When the (100) surface plane of tetragonal LaPdMnGe2 [I-4m2, tetragonal] (6.4 Å thin film) is calculated with HISS, the DOS within ~0.2 eV of E_F is 0.437 states/eV per atom, the spin polarization ratio near the Fermi energy is 32.36 % and the largest atomic spin magnetic moment is 4.292 μ_B. We ran hybrid DFT (HSE06) on the (100) surface plane of tetragonal Y2Pd2In [P4/mbm, tetragonal] (15.3 Å thin film) (remark: doubtful) and found that its DOS within ~0.2 eV of E_F is 0.468 states/eV per atom. We ran DFT-PBEsol on the (100) surface plane of tetragonal LaAg4Al2 [I4/mmm, tetragonal] (10.4 Å thin film) (remark: doubtful) and found that its DOS within ~0.2 eV of E_F is 0.526 states/eV per atom. When the (110) surface plane of cubic TiPtCuAl [F-43m, cubic] (4.3 Å thin film) is calculated with DFT-PBEsol, the DOS within ~0.2 eV of E_F is 0.875 states/eV per atom. We ran DFT (r2SCAN) on the (100) surface plane of orthorhombic HfAuN [Pmmn, orthorhombic] (9.2 Å thin film) and found that its DOS within ~0.2 eV of E_F is 0.206 states/eV per atom. We ran DFT (r2SCAN) on tetragonal Co2PtPd [P4/nmm, tetragonal] and found that its DOS within ~0.2 eV of E_F is 0.707 states/eV per atom, its spin polarization ratio near the Fermi energy is -59.50 % and its largest atomic spin magnetic moment is 2.169 μ_B. We ran DFT-PBEsol on a (110)-cut slab of Mg2Sc3Ni2 (roughly 11 angstroms thick, using the ordered phase's crystallographic axes, outermost magnesium atoms replaced by cadmium) and found that its DOS within ~0.2 eV of E_F is 1.058 states/eV per atom, its spin polarization ratio near the Fermi energy is 7.70 % and its largest atomic spin magnetic moment is 0.238 μ_B. When the (100) surface plane of tetragonal AgCu [P4/nmm, tetragonal] (8.5 Å thin film) is calculated with DFT (r2SCAN), the DOS within ~0.2 eV of E_F is 0.295 states/eV per atom. We ran hybrid DFT (HSE06) on the (11-20) surface plane of hexagonal ScZrCu4Ga2 [P-6m2, hexagonal] (8.3 Å thin film) and found that its DOS within ~0.2 eV of E_F is 0.565 states/eV per atom. When the (010) surface plane of orthorhombic LaAu3Al3 [Pmmn, orthorhombic] (10.6 Å thin film) is calculated with DFT (r2SCAN), the DOS within ~0.2 eV of E_F is 0.450 states/eV per atom. We ran r²SCAN+SOC on the (11-20) surface plane of hexagonal HfCuZn [P-6m2, hexagonal] (6.4 Å thin film) and found that its DOS within ~0.2 eV of E_F is 0.831 states/eV per atom. When tetragonal ZrTiFe2 [P4/mmm, tetragonal] is calculated with r²SCAN-L, the DOS within ~0.2 eV of E_F is 0.317 states/eV per atom and the ⟨v_F⟩ is 3.166 10⁵ m/s.